First-principles data

Crystal & Space group & Functional & Calculated bandgap energy [eV] & experiment \\
\hline
trigonal zinc(II) oxide & P3m1 & r2SCAN meta-GGA & 1.16 & ZnO (wurtzite, P63mc): band gap 3.37 eV (bulk) \\
monoclinic MgAgF4 & P21/c & r2SCAN meta-GGA & 1.07 & - \\
trigonal SnPd2Te3 & P-3m1 & r²SCAN+rVV10 & 0.00 & - \\
monoclinic C15H16Cl4S2Sn & C2/c & HSE06 hybrid DFT & 2.54 & - \\
tetragonal GaIr4La2Si3 & P-4m2 & r2SCAN meta-GGA & 0.00 & - \\
triclinic Ti2MnNa3Se6 & P-1 & HSE06 hybrid DFT & 1.20 & - \\
orthorhombic CrMg3H7 & Cmcm & HSE06 hybrid DFT & 0.80 & - \\
trigonal MnNiMgF6 & P-31c & r²SCAN+U & 4.13 & - \\